Computed values

Task: estimate the DFT (r2SCAN) result for orthorhombic Ca5Zr3F22 (#18).
Answer: magnetic moment 0.00 Bohr magnetons per atom

Q: What does hybrid DFT (HSE06) give for nitratine (NaNO3) (R-3c)?
A: The calculated Eg^dir is 5.46 eV.

Q: What does r2SCAN+rVV10 with independent particles and HSE06's gap give for triclinic SiP2OF2 (#2)?
A: The independent-particle electronic dielectric constant is 5.43, the polarization anisotropy of the absorption onset is 1.39 eV, the theoretical maximum solar cell efficiency for a film 500 nm thick is 29.0 % and the absorption coefficient at 589 nm is 3.48 per μm.

Task: estimate the DFT (PBE) result for tetragonal Sr6HgIn4 (#123).
Answer: calculated band gap 0.00 eV

Task: estimate the r2SCAN+rVV10 result for orthorhombic HfOCl2 (#71).
Answer: magnetic moment 0.00 Bohr magnetons per atom

Task: estimate the DFT (r2SCAN) result for ZnHfN2 (P3m1) (gap: HSE06, wavelength: 589, thickness: 500).
Answer: calculated Kane energy at the minimum direct band gap 5.71 eV

Q: What does DFT (r2SCAN) give for CaMg2Sn2 (I4/mmm)?
A: The crystallographic density Dx is 4.25 g/cm³, the energy relative to competing phases is 123 meV/atom, the cohesive energy Ec is 2.76 eV per atom and the density of states at the Fermi energy is 0.29 per eV per atom.

Task: estimate the r2SCAN+rVV10 result for Y4SiCl6 (Pbam).
Answer: mean atomic volume 29.9 Å3/atom